Calculated properties

We ran GGA-PBEsol on MoVN₂ (space group P4/mmm) and found that its volume is 9.2 Å³ per atom.